Computed values

Within revTPSS, Fe2Pt3Ni3 (P4mm) (+1% uniaxial strain along [001]) is found to have a near-Fermi-level density of states (DOS, window half-width ≈ 0.2 eV) of 0.796 states/eV per atom, a spin polarisation near the Fermi level of -53.17 % and a largest local magnetic moment (spin contribution) of 3.099 Bohr magnetons.

Fe5Ni (Cmmm, orthorhombic) (+1% [100] uniaxial strain) was studied in DFT (PBEsol), where its near-Fermi-level density of states (DOS, window half-width ≈ 0.2 eV) equals 1.049 states/eV per atom, its spin polarisation near the Fermi level equals 13.89 %, its largest local magnetic moment (spin contribution) equals 2.341 Bohr magnetons, its strain-induced change in total energy equals 0.439 meV/atom and its σ (uniaxial, tension positive) equals 1.069 GPa.

L12 PtCu3 was studied in r2SCAN meta-GGA, where its near-Fermi-level density of states (DOS, window half-width ≈ 0.2 eV) equals 0.398 states/eV per atom.

Within DFT (PBE), AgCuCoSn (F-43m) is found to have a near-Fermi-level density of states (DOS, window half-width ≈ 0.2 eV) of 0.674 states/eV per atom, an avg. Fermi velocity vF of 4.564 10⁵ m/s, a spin polarisation near the Fermi level of -34.30 % and a largest local magnetic moment (spin contribution) of 0.677 Bohr magnetons.

A 2D slab of NbSSe (εyy = +4.5%, other strain components zero, y in-plane and ⊥ shortest lattice vector) was studied in GFN1-xTB (tight binding), where its near-Fermi-level density of states (DOS, window half-width ≈ 0.2 eV) equals 1.547 states/eV per atom, its strain-induced change in total energy equals 9.539 meV/atom and its σ2D (uniaxial, tensile positive) equals 2.031 N/m.

Within DFT (PBEsol), FePtPdNi (Pmmm, orthorhombic) (remark: doubtful) is found to have a near-Fermi-level density of states (DOS, window half-width ≈ 0.2 eV) of 0.821 states/eV per atom.

MnFeIr3Ni3 (P-4m2, tetragonal) was studied in TPSS, where its near-Fermi-level density of states (DOS, window half-width ≈ 0.2 eV) equals 1.008 states/eV per atom, its spin polarisation near the Fermi level equals 12.90 % and its largest local magnetic moment (spin contribution) equals 2.806 Bohr magnetons.

Fe2Ni5 (C2/m) (+1.5% biaxial strain in the (001) plane) was studied in DFT (PBEsol), where its near-Fermi-level density of states (DOS, window half-width ≈ 0.2 eV) equals 1.097 states/eV per atom, its spin polarisation near the Fermi level equals -68.83 %, its largest local magnetic moment (spin contribution) equals 2.645 Bohr magnetons, its strain-induced change in total energy equals 4.381 meV/atom and its mean in-plane stress σ∥ (positive = tensile) equals 4.357 GPa.

Li4NiHg2Sn (R3m) (+1.6% uniaxial strain along [0001]) was studied in LAK, where its near-Fermi-level density of states (DOS, window half-width ≈ 0.2 eV) equals 0.322 states/eV per atom.

Within r2SCAN meta-GGA, CsCl-type VRu is found to have a near-Fermi-level density of states (DOS, window half-width ≈ 0.2 eV) of 1.492 states/eV per atom, an avg. Fermi velocity vF of 3.225 10⁵ m/s, a polycrystalline shear modulus in the Voigt-Reuss-Hill approximation of 87.88 GPa, a Young's modulus E in the Hill approximation of 238.1 GPa, an elastic stiffness coefficient c11 of 365.4 GPa and an elastic stiffness coefficient c12 of 227.6 GPa.

PtCo3Ge2Si2 (Pm) (+2% uniaxial strain along [001]) was studied in WC, where its near-Fermi-level density of states (DOS, window half-width ≈ 0.2 eV) equals 0.362 states/eV per atom.

Within DFT (PBE), CdCu2O3 (I-4m2, tetragonal) is found to have a near-Fermi-level density of states (DOS, window half-width ≈ 0.2 eV) of 0.423 states/eV per atom, a spin polarisation near the Fermi level of -41.95 % and a largest local magnetic moment (spin contribution) of 0.576 Bohr magnetons.